| formula | space group | method | atomic volume [Å^3/atom] |
|---|---|---|---|
| La2AlRuSe6 | P4/mmm | MACE-MPA-0 (machine-learned potential) | 24 |